Calculated properties

- wz-ZnO(101̄0) surface, modified from bare by replacing O with 2 Cl (4.5 nm⁻²), recoil ejection of ZnCl from the surface, outward-normal kick to the whole ZnCl group incl. shared ligands, 1 Zn-O, 2 Zn-Cl and 1 Cl-Zn bonds to the surface, Zn 1.23 Å below the highest atom, 1.34 nm² cell, 0 K, one trajectory, 9.182 eV recoil, departing fragment = kicked atoms plus ligands that stayed on them, minus any that broke away: r2SCAN molecular dynamics (remark: may be off, as the trajectory didn't conserve energy well) fragment rise at 13.92 fs 0.57 Å, fragment rise at 25.36 fs 1.02 Å, fragment rise at 39.53 fs 1.54 Å, fragment rise at 54.44 fs 2.05 Å, fragment rise at 70.87 fs 2.58 Å, fragment rise at 88.06 fs 3.06 Å
- F-exchanged hydroxylated monoclinic HfO₂(1̄11) slab with 2.3 terminal and 2.3 bridging OH nm⁻² and 4.6 F nm⁻² in place of OH, recoil ejection of HfF from the surface, outward-normal kick to the whole HfF group incl. shared ligands, 5 Hf-O, 1 Hf-F and 1 F-Hf bonds to the surface, Hf 1.19 Å below the highest atom, 1.31 nm² cell, 0 K, one trajectory, 19.54 eV recoil, departing fragment = kicked atoms plus ligands that stayed on them, minus any that broke away: r2SCAN molecular dynamics (remark: may be off, as the trajectory didn't conserve energy well) fragment rise at 147.75 fs 3.50 Å, fragment rise at 201.37 fs 4.02 Å, fragment rise at 270 fs 4.50 Å